Computed values

Crystal & Symmetry & System & Method & Remark & Result \\
\hline
Li2PtH6 & Fm-3m & Bi substituting for Pt, 1 in 8 & DFT-LDA & doubtful: it includes the strain energy of another functional's geometry & ΔE$_{sub}$ 7.35 eV \\
CuSnSb & P3m1, no. 156 & neutral native Sn interstitial, calculated in a cell of 27 atoms & GGA-PBEsol & - & density of states within about 0.4 eV of the Fermi energy 0.448 states/eV per atom \\
TiVO$_4$ & P2$_1$2$_1$2$_1$, no. 19 & - & WC & doubtful: it includes the strain energy of another functional's geometry & alloy formation enthalpy from the Pbca parent compounds TiO$_2$ and VO$_2$ 19.22 meV per atom \\
(1 0 0) TiPt$_5$ surface & Cmmm, no. 65 & 5.8 Å thin film & GGA-PBEsol & - & WF 5.21 eV \\
(0 1 0) CsNa$_2$F$_3$ surface & Immm, no. 71 & 9.1 Å thin film & DFT-LDA & - & E$_{vac}$ − E$_{CBM}$ 1.38 eV \\
(1 0 0) V$_5$Cr surface & Cmmm, no. 65 & 6.2 Å thin film & GGA-PBEsol & - & density of states within about 0.2 eV of the Fermi energy 1.523 states/eV per atom \\
TiPdNiAu & - & (100) film, thickness ~8 Å, Cd replacing the outermost Au atoms & GGA-PBEsol & - & theoretical band gap E$_g$ 0.00 eV \\
monoclinic NbTe$_2$ & C2/m, no. 12 & Cd replacing Nb (site 2 of 2), on 1 of 9 sublattice sites & PET-OMat-S (machine-learned potential) & - & ΔE$_{sub}$ 1.87 eV \\
ZrTi3N2 & Amm2 & (010) surface, 10.4 Å film & DFT-LDA & - & density of states within about 0.2 eV of the Fermi energy 0.783 states/eV per atom \\
Mg$_2$Sc$_3$Ag$_3$ & P$\bar{1}$, no. 2 & neutral Ag antisite on the Mg site, 32-atom cell, chemical potentials of the pure elements & rMS-RPBEl & doubtful: it includes the strain energy of another functional's geometry & formation energy E$_f$ -0.39 eV \\
Ir3Si & - & (101) film, about 11 Å thick, with Pt for the outermost Ir & r2SCAN meta-GGA & doubtful: the average over energy may be far from the value at the Fermi level itself, and can even change the other way & density of states within about 0.2 eV of the Fermi energy 0.756 states/eV per atom \\
(11$\bar{2}$0) Au$_2$SnBi surface & P$\bar{6}$m2, no. 187 & 6.7 Å thin film & r²SCAN+SOC & doubtful: it includes the strain energy of another functional's geometry & surface energy γ 0.57 J m⁻² \\